Calculated properties

[r2SCAN] amorphous In-Ga-Zn oxide (In:Ga:Zn = 2:1:2), O atom (bonded to 1 Ga and 2 Zn; to 1 In, 1 Ga and 2 Zn without the defect; 1.64 Å from the defect) at interstitial H (charge +1; as a hydroxyl; nearest metals Ga at 2.5 Å, Ga at 2.5 Å, Zn at 2.6 Å, In at 2.7 Å and In at 2.7 Å) (remark: such values missed their lab check; a learned potential made the glass; includes a lasting rearrangement of the glass): NQCC C_Q for ¹⁷O = -4.24 MHz, EFG tensor asymmetry = 0.83
[PBEsol] a-SiO2 (4.1 OH/nm²), band of the bend of OH bonded to Si (the highest in wavenumber of 3 such; one mode per cell) at the reacting site before the step O-H* + SiMe3(OEt) → O-SiMe2(OEt)* + CH4, cell area 1.5 nm² (remark: not checked against measurements; one small patch, and a learned potential made the glass; rough, from few k-points): infrared intensity per cell, sum of the two in-plane polarizations = 200 km/mol
[rev-vdW-DF2] Ru(0001) (clean), band of the in-plane vibration of H bonded to three Ru (the higher in wavenumber of 2 such; one mode per cell) at the reacting site before the step NMe2* + H* → HNMe2 (earlier: HNMe2 dissociates at a bond to H), cell area 1.0 nm² (remark: not checked against measurements): I_IR per cell (E ⊥ surface) = 0.2 km/mol
[TASK] an O vacancy with added F near the interface of amorphous ZrO2 on amorphous Al2O3, 0.9 Å into the amorphous Al2O3 from interface 1 (remark: one site in one model; shallow levels aren't counted): stable charge state q at E_F = E_V (amorphous ZrO2) = 1 e, q(E_F = E_CBM), a-ZrO2 = 0.00 e
[DD-PBE0 on HSE06 geometries] AlN (aluminum nitride), Cd_Al defect, charge +1, spin 1, about C1 symmetry, nucleus: Al with 4 N at 1.87 to 1.91 Å, 1.91 Å from the atom with the most spin: aluminum-27 nuclear quadrupole coupling eQV_zz/h = 5.32 MHz, ∫(ρ↑ − ρ↓) dV over the atom's Voronoi cell = -0.003 electrons
[HSE06 on r2SCAN geometries] amorphous oxide of In and Ga in the atomic ratio 1:5, Ga atom (with a share of the trapped electrons; neighbours O at 1.89, 1.92 and 1.92 Å; H at 2.13 Å; nearest metal Ga at 2.39 Å; 1.44 Å from the defect) at an O vacancy holding one H (charge -1; as H on metal; the missing O was bonded to 1 In and 2 Ga; nearest metals Ga at 1.4 Å, Ga at 1.6 Å, In at 2.4 Å, Ga at 2.9 Å and Ga at 3.4 Å) (remark: such values missed their lab check; a learned potential made the glass; metals trap two of the electrons, and in HSE06 such forms are almost never as stable as charge +1): ⁷¹Ga quadrupole coupling constant (C_Q) = -28.9 MHz, EFG tensor asymmetry = 0.25
[r2SCAN] an O vacancy with added 2 F near the interface of monoclinic HfO2(001) on amorphous SiO2, 0.8 Å into the monoclinic HfO2 from interface 2 (remark: one site in one model; not checked against measurements): total energy gain from adding 2 free F atoms, charge state 0 throughout = 13.31 eV, binding energy (positive if bound) relative to 2 free F atoms (Fermi level at the CBM of monoclinic HfO2) = 13.30 eV
[RPBE on r2SCAN geometries] Os (space group P63/mmc), Ag migration by the vacancy mechanism, on Os's site, paired with a vacancy of Os (remark: the same calculation in r2SCAN missed its lab check on differences between solutes): intrinsic diffusion activation energy (equilibrium vacancies) = 5.48 eV, activation energy of diffusion at a fixed vacancy concentration = 2.41 eV
[r2SCAN] Ta4N5 (space group I4/m), Ir_Ta defect: net Bader charge of iridium = 0.24 e, Ir site moment, m(Ir) = 0 μB, relaxation volume = 6.6 Å3, d_min(Ir-N) = 1.92 Å
[LDA on r2SCAN+rVV10 geometries] zero-bias MIM junction of FE Hf0.5Zr0.5O2(111) (Pca2_1) with Ru(0001) on both sides, 6 cation monolayers, chemically ordered alloy, epitaxially strained hcp Ru, ideal abrupt monodomain, nonpolar reference cubic fluorite, W substituted for the electrode metal in the plane next to the film at the top interface, P pointing toward the bottom, away from the top interface (remark: not checked against measurements): out-of-plane electric field E_z inside the film (negative if antiparallel to P) = 3.0 MV/cm
[ωB97X-D3(BJ)] reactant complex of the gas-phase abstraction Cu(P(CH3)3)Cp + NH2 → Cu(P(CH2)(CH3)2)Cp + NH3, multiplicity: doublet: r(C–H) of the scissile bond = 1.10 Å, Mayer bond order for the carbon–hydrogen bond that undergoes cleavage in the reaction = 0.93, r_N–H (bond formed during the reaction) = 2.67 Å, N-H Mayer bond order (bond formed by the reaction) = 0.00
[HSE06 on r2SCAN+rVV10 geometries] polar orthorhombic (Pca21) Hf0.5Zr0.5O2 with Ge on 6.25% of the cation sites and Ce on 6.25% of the cation sites, fully relaxed, single Hf14Zr14Ge2Ce2O64 SQS (remark: not checked against measurements): calculated VBM–CBM gap (counting any defect levels) = 4.00 eV